| Compound | Functional | Remark | Common logarithm of the rate constant of the forward reaction in s⁻¹ per site, at 200 °C and unit coverages | Common logarithm of the rate constant of the forward reaction in s⁻¹ per site, at 300 °C and unit coverages | Common logarithm of the rate constant of the forward reaction in s⁻¹ per site, at 400 °C and unit coverages |
|---|---|---|---|---|---|
| reaction of adsorbed NH₃ with adsorbed chlorine to form adsorbed NH₂ and adsorbed HCl on Si/Ti-terminated C54-TiSi₂(131), with cell axes ordered a < b < c | harmonic transition-state theory on r²SCAN+rVV10//rev-vdW-DF2 | the same calculation in rev-vdW-DF2 missed its lab check on barriers; freeing the products takes more than this barrier; a reactant or product has no intact minimum | -11.7 | -7.6 | -4.7 |